Computed values

PBEsol ΔSCF on r2SCAN+rVV10 geometries predicts that a Br atom (bonded to 3 Ru of the surface; one of 2 alike) of reacted Br2 (split into 2 × Br (on Ru)) on Ru(0001)-(2×2) with 0.25 ML of O in hcp sites (coverage 0.99 × 10¹⁴ cm⁻²) (remark: other products may be lower) has a core-level Br 3d5/2 binding energy (from the Fermi level, calibrated to one measured line) of 69.04 eV.

PBEsol ΔSCF on r2SCAN+rVV10 geometries predicts that a Br atom (in Br2Sn; bonded to Sn, and to 3 Cu of the surface; one of 2 alike) of reacted SnBr4 (split into Br2Sn (on Cu) and 2 × Br (on Cu)) on bare Cu(111) (coverage 1.14 per nm²) (remark: its lab check passed, but had no case like this; other products may be lower) has a core-level Br 3d5/2 binding energy (from the Fermi level, calibrated to one measured line) of 68.98 eV.

PBEsol ΔSCF on r2SCAN+rVV10 geometries predicts that a Br atom (in Br3Hf; bonded to Hf) of the adsorbed product of the step O-H* + HfBr4 → O-HfBr3* + HBr on hydroxylated monoclinic HfO2(-111), with 2.3 terminal OH and 2.3 bridging OH per nm² (coverage 0.76 per nm²) (remark: its lab check passed, but had no case like this; the product may have lower forms) has a core-level Br 3d5/2 binding energy (from the vacuum level of the adsorbate-free surface, calibrated to one measured line) of 74.00 eV.

PBEsol ΔSCF on r2SCAN+rVV10 geometries gives a Br atom (bonded to Ta; Br-Ta 2.42 Å; one of 3 alike) of gaseous tantalum pentabromide (TaBr5) (isolated molecule) (remark: its lab check passed, but lacked some of these elements) a core-level Br 3d5/2 binding energy (from the vacuum level, calibrated to one measured line) of 76.15 eV and a core-level Br 3d5/2 binding-energy shift (relative to Br bonded to H in gaseous HBr) of -1.21 eV.

PBEsol ΔSCF on r2SCAN+rVV10 geometries predicts that a Br atom (bonded to Si; Br-Si 2.40 Å; one of 2 alike) of intact adsorbed SiBr4 on Al<sub>2</sub>O<sub>3</sub> (amorphous, 7.2 surface OH per nm²) (coverage 0.90 × 10¹⁴ cm⁻²) (remark: its lab check passed, but had no case like this; one small patch, and a learned potential made the glass; the surface is metastable, as it has a lower form; at best metastable, as a reacted form is lower) has a core-level Br 3d5/2 binding energy (from the vacuum level of the adsorbate-free surface, calibrated to one measured line) of 73.88 eV.

r2SCAN ΔSCF on r2SCAN+rVV10 geometries predicts that a Br atom (bonded to Hf; one of 4 alike) of intact adsorbed HfBr4 on Si(100)-(2×1), with one OH and one H on each dimer, and every OH on the same side of the row (coverage 0.85 per nm²) (remark: its lab check passed, but had no case like this) has a core-level Br 3d5/2 binding energy (from the vacuum level of the adsorbate-free surface, calibrated to one measured line) of 74.05 eV.

PBEsol ΔSCF on r2SCAN+rVV10 geometries gives a Br atom (bonded to Ta of the surface) of reacted HBr (split into Br (on Ta) and H (on Ta)) on bare cubic TaN(100), distorted (coverage 0.65 per nm²) (remark: its lab check passed, but had no case like this; the thin slab distorts; the surface is metastable, as it has a lower form; the slab is probably too thin, so it may be 0.4 eV off; other products may be lower) a core-level Br 3d5/2 binding energy (from the Fermi level, calibrated to one measured line) of 68.76 eV.

HSE06 ΔSCF on r2SCAN+rVV10 geometries predicts that a Br atom (bonded to Hf; accepting an H bond from O; one of 4 alike) of intact adsorbed HfBr4 on SiO<sub>2</sub> (amorphous, 4.1 surface OH per nm²) (coverage 0.69 × 10¹⁴ cm⁻²) (remark: its lab check passed, but had no case like this; one small patch, and a learned potential made the glass; the surface is metastable, as it has a lower form) has a core-level Br 3d5/2 binding energy (from the vacuum level of the adsorbate-free surface, calibrated to one measured line) of 74.46 eV.

r2SCAN ΔSCF on r2SCAN+rVV10 geometries predicts that a Br atom (bonded to 2 Ir of the surface; accepting an H bond from O) of reacted HBr (split into Br (on Ir) and H (on O)) on Ir(111) with one fcc-bound O atom per four top-layer Ir atoms (2×2 periodicity) (coverage 0.98 × 10¹⁴ cm⁻²) (remark: other products may be lower) has a core-level Br 3d5/2 binding energy (from the Fermi level, calibrated to one measured line) of 68.69 eV.

PBEsol ΔSCF on r2SCAN+rVV10 geometries predicts that a Br atom (bonded to Al and 2 Ni of the surface; one of 2 alike) of reacted Br2 (split into 2 × Br (on Al and Ni)) on clean NiAl(110) surface (coverage 1.08 × 10¹⁴ cm⁻²) (remark: its lab check passed, but had no case like this; other products may be lower) has a core-level Br 3d5/2 binding energy (from the Fermi level, calibrated to one measured line) of 69.34 eV.

PBEsol ΔSCF on r2SCAN+rVV10 geometries predicts that a Br atom (bonded to Br) of intact adsorbed Br2 on β-Si<sub>3</sub>N<sub>4</sub> (0001) facet functionalized with NH<sub>2</sub> at 6.0/nm² and NH at 6.0/nm² (coverage 0.67 × 10¹⁴ cm⁻²) (remark: its lab check passed, but had no case like this; less sure, as electrons probably drifted into a level that the hole pulls down) has a core-level Br 3d5/2 binding energy (from the vacuum level of the adsorbate-free surface, calibrated to one measured line) of 72.73 eV.

RPBE ΔSCF on r2SCAN+rVV10 geometries predicts that a Br atom (bonded to 2 Ru and Al of the surface; one of 2 alike) of reacted SiBr4 (split into BrSi (on Ru), 2 × Br (on Al and Ru) and Br (on Ru)) on clean RuAl(110) surface (coverage 1.00 × 10¹⁴ cm⁻²) (remark: its lab check passed, but had no case like this; other products may be lower) has a core-level Br 3d5/2 binding energy (from the Fermi level, calibrated to one measured line) of 69.13 eV.

r2SCAN ΔSCF on r2SCAN+rVV10 geometries gives a Br atom (bonded to Ge of the surface) of reacted Br2 (split into Br (on Ge) and Br (on Si)) on Si<sub>0.5</sub>Ge<sub>0.5</sub>(100)-2×1 with 1 ML of H (one on every dimer atom) (coverage 0.82 × 10¹⁴ cm⁻²) (remark: its lab check passed, but had no case like this; one random arrangement of the alloy; other products may be lower) a core-level Br 3d5/2 binding energy (from the vacuum level of the adsorbate-free surface, calibrated to one measured line) of 73.54 eV.

r2SCAN ΔSCF on r2SCAN+rVV10 geometries gives a Br atom (bonded to 3 Mo of the surface; one of 2 alike) of reacted Br2 (split into 2 × Br (on Mo)) on bare Mo(110) (coverage 0.89 per nm²) (remark: other products may be lower) a core-level Br 3d5/2 binding energy (from the Fermi level, calibrated to one measured line) of 69.64 eV.